PBEsol+DMFT gives BaCaMo4O8 in Amm2 (+3.6% uniaxial strain along [001]) a largest lasting moment of a d shell in the paramagnet of 0.815 μB, a largest instantaneous moment of a d shell of 1.744 μB and a mass enhancement of the quasiparticles of 3.107. MS-PBEl predicts that TlK2AsI6 in R3 has a hole mass (harmonic mean over directions) of 0.274 m_e. r²SCAN predicts that WLaBaKO6 in F-43m has a formation energy of -2.9 eV/atom. MS-PBEl gives Al3NiTi2 in P3m1 (in the unit cell of Ti2AgAl3) a density of states within about 0.2 eV of the Fermi level of 0.742 states/eV per atom. WC predicts that alpha-IrV in Cmmm (uniaxially strained by +2.4% along [010], zero transverse strain) has a density of states within about 0.2 eV of the Fermi level of 0.704 states/eV per atom and a mean Fermi velocity of 2.595 10⁵ m/s. PET-OMAD-S (machine-learned potential) gives B3GaAlSb5 in R3m a lowest optical phonon at the zone centre (negative if imaginary) of 34.31 cm⁻¹. r²SCAN predicts that K2GeMoN4 in I-4 has a formation energy of -0.5 eV/atom. rVV10 predicts that SnZrHfTe6 in P3m1 has a volume of 32 Å³/atom. PET-OMat-S (machine-learned potential) gives AlZnBa2 in P4/mmm a shear modulus (Hill average) of 13.60 GPa, a Young's modulus (Hill average) of 33.73 GPa, an elastic constant C11 of 43.56 GPa, an elastic constant C12 of 4.52 GPa, an elastic constant C13 of 16.33 GPa and an elastic constant C33 of 33.25 GPa. LDA gives ZnPd2Mo in I4/mmm a density of states within about 0.4 eV of the Fermi level of 1.002 states/eV per atom. PET-OMat-S (machine-learned potential) predicts that AgAuY2 in Amm2 (remark: without LO-TO splitting) has a highest zone-center phonon frequency of 150 cm-1. r²SCAN predicts that ZnPtBa in P63/mmc (-1% uniaxial strain parallel to [11-20]) has a mean transverse strain of 0.412 %. PET-OMAD-S (machine-learned potential) predicts that B2NP in Pmc21 (-1.2% biaxial strain in the (100) plane) has an energy relative to the unstrained cell of 4.918 meV/atom and a mean in-plane stress, positive in tension of -8.002 GPa. r2SCAN+rVV10 gives NaVOBr3Cl in P1 a lowest optical phonon at the zone centre (negative if imaginary) of 25.20 cm⁻¹. HSE06 predicts that Ag2Ba in P6/mmm (remark: without LO-TO splitting) has a highest zone-center phonon frequency of 119 cm-1. HSE06 predicts that TaGaO4 in Cmmm has a mean electron effective mass of 0.65 m_e.